## CaMg2VF8 in Cmmm
r2SCAN+U results
remark: without LO-TO splitting
highest optical phonon frequency at Γ: 503 1/cm

## AgCoS2 in R3m
r²SCAN results
remark: has imaginary modes; without LO-TO splitting
highest optical phonon frequency at Γ: 398 1/cm

## Mg(ClO2)2·6H2O in P4_2/nmc
r2SCAN+rVV10 results
remark: has imaginary modes; without LO-TO splitting
highest optical phonon frequency at Γ: 3570 1/cm

## CsTl2AgCl4 in Cmcm
r2SCAN+rVV10 results
remark: has imaginary modes; without LO-TO splitting
highest optical phonon frequency at Γ: 220 1/cm

## dysprosium hexacyanocobaltate in P6_3/mmc
r²SCAN results
remark: without LO-TO splitting
highest optical phonon frequency at Γ: 2265 1/cm

## AuO in C2/c
r²SCAN results
remark: without LO-TO splitting
highest optical phonon frequency at Γ: 646 1/cm

## Li6Nb2O7 in P-1
r²SCAN results
remark: has imaginary modes; without LO-TO splitting
highest optical phonon frequency at Γ: 741 1/cm

## InAlCr2O6 in R3
r2SCAN+U results
remark: without LO-TO splitting
highest optical phonon frequency at Γ: 677 1/cm